First-principles data

Formula & Symmetry & System & Functional & Remark & Result \\
\hline
TiMoSiGe & Pmm2 & Al substituting for Ge, 1 in 8 & r2SCAN & - & density of states within about 0.4 eV of the Fermi energy 0.578 states/eV per atom \\
trigonal AuIn$_2$ & P31m & $\mathrm{Ag_{Au}}$ (site 1 of 2), 1-in-9 replacement & TM & doubtful: it includes the strain energy of another functional's geometry & energy of substitution 0.53 eV \\
cubic ordered HfSi$_{0.75}$Ge$_{0.25}$ & Pm$\bar{3}$m & - & MS2 & doubtful: it includes the strain energy of another functional's geometry & formation energy -0.49 eV/atom \\
H2P2ZrO6 & - & N substituting for O in a sheet, 1 in 18 & r2SCAN & - & total magnetic moment per cell 1 μB; largest single-site spin moment (m$_{max}$) 0.555 μB \\